Computed values

Calculations on an oxygen vacancy in a TiN(001)/a-HfO$_2$/TiN(001) electrode stack (in amorphous HfO$_2$, 5.5 Å from the outermost electrode layer at interface 2, site with 3 Hf nearest neighbours, areal density 8.6×10¹³ cm⁻²) with HSE (remark: one site in one model; includes another atom's leaving its site) yield a formal charge state of the defect at the electrode's E$_F$ of 2 e, an electrons donated by the defect to the electrode (Bader) of 0.88 and a smallest Hf-Hf separation across the vacancy of 3.63 Å.